Task: estimate the PBE+D4 result for 2H-SiC in P63mc (+1.6% biaxial strain in the (11-20) plane).
Answer: strain energy per atom 8.771 meV per atom and mean in-plane stress σ∥ (positive = tensile) 8.481 GPa

Task: estimate the RPBE result for CuAu-ordered Ga₀.₅Al₀.₅As in P4̄m2, no. 115 (biaxially strained by -1.2% in the (110) plane).
Answer: strain energy per atom 2.328 meV per atom and mean in-plane stress σ∥ (positive = tensile) -1.301 GPa

Q: What does r²SCAN+D3(BJ) give for zincblende cadmium(II) telluride in F4̄3m, no. 216 (uniaxially strained by +2.4% along [110], zero transverse strain)?
A: The strain energy per atom is 3.836 meV per atom and the tension-positive uniaxial stress is 1.499 GPa.

Q: What does DFT-PBEsol give for Au5Sn in R32 (+0.8% uniaxial strain along [0001]) (remark: doubtful)?
A: The strain energy per atom is 0.386 meV per atom.

Task: estimate the MACE-MPA-0+D3(BJ) (machine-learned potential) result for cristobalite-type BPO4 in I-4 (+3% biaxial strain in the (100) plane).
Answer: strain energy per atom 11.27 meV per atom and mean in-plane stress σ∥ (positive = tensile) 5.455 GPa

Q: What does DFT-PBEsol give for calcite calcium carbonate (biaxially strained by -0.8% in the (0001) plane)?
A: The strain energy per atom is 0.780 meV per atom and the mean in-plane stress σ∥ (positive = tensile) is -1.118 GPa.

Q: What does DFT-r2SCAN give for CaC2-type barium dioxide (biaxially strained by -2.4% in the (001) plane)?
A: The strain energy per atom is 13.42 meV per atom and the mean in-plane stress σ∥ (positive = tensile) is -5.416 GPa.

Task: estimate the PET-MAD-S 1.6 (machine-learned potential) result for hcp rhenium (biaxially strained by +2.4% in the (0001) plane).
Answer: strain energy per atom 23.33 meV per atom and mean in-plane stress σ∥ (positive = tensile) 10.60 GPa

Task: estimate the DFT-PBE result for α-GeTe in R3m (+1.2% biaxial strain in the (0001) plane).
Answer: strain energy per atom 1.984 meV per atom and mean in-plane stress σ∥ (positive = tensile) 1.032 GPa

Task: estimate the DFT-PBEsol result for clausthalite (lead monoselenide) (uniaxially strained by -3% along [001], zero transverse strain).
Answer: strain energy per atom 12.70 meV per atom and tension-positive uniaxial stress -5.006 GPa

Q: What does LAK give for ordered Sn₀.₂₅Si₀.₇₅ in P3m1, no. 156 ((0001) biaxial strain, ε∥ = +2%, ε⊥ = 0)?
A: The strain energy per atom is 10.95 meV per atom and the mean in-plane stress σ∥ (positive = tensile) is 3.508 GPa.

Q: What does rev-vdW-DF2 give for Ge5Si in P3m1 (+2.25% biaxial strain in the (11-20) plane, other dimensions held)?
A: The strain energy per atom is 10.84 meV per atom and the mean in-plane stress σ∥ (positive = tensile) is 3.145 GPa.

Q: What does MACE-MPA-0+D3(BJ) (machine-learned potential) give for B₂PSb in R3m, no. 160 (biaxially strained by +3% in the (0001) plane)?
A: The strain energy per atom is 17.23 meV per atom and the mean in-plane stress σ∥ (positive = tensile) is 6.165 GPa.

Q: What does PET-OMAD-S+D3(BJ) (machine-learned potential) give for zincblende gallium monoarsenide (+3% axial strain in the [001] direction)?
A: The strain energy per atom is 4.376 meV per atom and the tension-positive uniaxial stress is 2.194 GPa.

Q: What does WC give for rocksalt strontium monoselenide in Fm3̄m, no. 225 (biaxially strained by -3% in the (001) plane)?
A: The strain energy per atom is 22.13 meV per atom and the mean in-plane stress σ∥ (positive = tensile) is -4.338 GPa.

Task: estimate the PET-OMAD-S (machine-learned potential) result for wurtzite BP in P63mc (-1% biaxial strain in the (0001) plane).
Answer: strain energy per atom 3.159 meV per atom and mean in-plane stress σ∥ (positive = tensile) -4.425 GPa

Task: estimate the PET-OMat-S (machine-learned potential) result for GaAlN2 in P4/mmm (-2.4% biaxial strain in the (001) plane).
Answer: strain energy per atom 13.27 meV per atom and mean in-plane stress σ∥ (positive = tensile) -10.60 GPa

Q: What does DFT-PBEsol give for Al in Fm-3m (+1.5% biaxial strain in the (001) plane, other dimensions held) (remark: doubtful: the k-mesh, or the interpolation on it, may be too coarse)?
A: The strain energy per atom is 5.104 meV per atom and the mean in-plane stress σ∥ (positive = tensile) is 2.905 GPa.

Task: estimate the r²SCAN+rVV10 result for rhombohedral sodium azide (biaxially strained by +1.6% in the (0001) plane).
Answer: strain energy per atom 0.954 meV per atom and mean in-plane stress σ∥ (positive = tensile) 0.703 GPa

Q: What does MEAM (force field) give for α-titanium (biaxially strained by -0.8% in the (0001) plane)?
A: The strain energy per atom is 1.381 meV per atom and the mean in-plane stress σ∥ (positive = tensile) is -1.597 GPa.

Task: estimate the DFT-PBEsol result for BeTe in F-43m (+1.2% biaxial strain in the (110) plane).
Answer: strain energy per atom 2.343 meV per atom and mean in-plane stress σ∥ (positive = tensile) 1.581 GPa

Task: estimate the DFT (LDA) result for antifluorite dirubidium selenide in Fm3̄m, no. 225 ((001) biaxial strain, ε∥ = +1.5%, ε⊥ = 0).
Answer: strain energy per atom 2.290 meV per atom and mean in-plane stress σ∥ (positive = tensile) 0.595 GPa

Q: What does DFT-PBEsol give for monteponite (cadmium monoxide) (biaxially strained by +1.5% in the (111) plane)?
A: The strain energy per atom is 3.504 meV per atom and the mean in-plane stress σ∥ (positive = tensile) is 2.859 GPa.

Task: estimate the PET-MAD-S 1.6 (machine-learned potential) result for fluorite-type PtGa2 in Fm-3m (-2% biaxial strain in the (110) plane).
Answer: strain energy per atom 3.613 meV per atom and mean in-plane stress σ∥ (positive = tensile) -2.003 GPa

Q: What does SCAN give for zincblende indium monophosphide in F4̄3m, no. 216 (-1% axial strain in the [111] direction)?
A: The strain energy per atom is 1.237 meV per atom and the tension-positive uniaxial stress is -1.236 GPa.

Task: estimate the WC result for fluorite cadmium difluoride in Fm3̄m, no. 225 (biaxially strained by +2.4% in the (001) plane).
Answer: strain energy per atom 9.046 meV per atom and mean in-plane stress σ∥ (positive = tensile) 4.554 GPa

Q: What does Stillinger-Weber (force field) give for Zn2STe in P-4m2 (+3% biaxial strain in the (001) plane)?
A: The strain energy per atom is 15.44 meV per atom and the mean in-plane stress σ∥ (positive = tensile) is 3.182 GPa.

Task: estimate the GFN1-xTB (tight binding) result for indium gallium aluminum phosphide (InGaAlP₃) in P3m1, no. 156 (+2.4% axial strain in the [0001] direction).
Answer: strain energy per atom 4.706 meV per atom and tension-positive uniaxial stress 2.707 GPa

Q: What does MACE-MPA-0 (machine-learned potential) give for alpha-diplatinum silicide (biaxially strained by -0.5% in the (001) plane) (remark: doubtful)?
A: The strain energy per atom is 0.464 meV per atom and the mean in-plane stress σ∥ (positive = tensile) is -0.938 GPa.

Q: What does PET-MAD-S 1.6+D3(BJ) (machine-learned potential) give for ordered Mg₀.₅Hg₀.₅S in P4̄m2, no. 115 (-2% axial strain in the [001] direction)?
A: The strain energy per atom is 0.595 meV per atom and the tension-positive uniaxial stress is -0.386 GPa.

Q: What does SCAN give for CdZnS2 in P-4m2 (-1.2% biaxial strain in the (001) plane)?
A: The strain energy per atom is 1.599 meV per atom and the mean in-plane stress σ∥ (positive = tensile) is -0.872 GPa.

Task: estimate the rigid-ion Morse (force field) result for α-LiAlO2 in R-3m (+1.6% biaxial strain in the (11-20) plane, other dimensions held).
Answer: strain energy per atom 5.166 meV per atom and mean in-plane stress σ∥ (positive = tensile) 6.227 GPa